Simulation summary

| Crystal | Case | Theory | Remark | Shift of the conduction band edge on doping (aligned at the host's cores) [eV] | Spectral weight kept by the conduction band edge [%] | Share of the conduction band edge on P [%] | Spin splitting of the conduction band edge (minority minus majority) [eV] |
|---|---|---|---|---|---|---|---|
| HfS2 (P-3m1) with P on 2.08% of the S sites (6.2×10²⁰ cm⁻³) | bulk layered crystal, periodic array of neutral dopants, at the undoped r2SCAN+rVV10 lattice, no spin-orbit coupling | r2SCAN on r2SCAN+rVV10 geometries | not checked against measurements | 0.022 | 99 | 0.3 | 0.012 |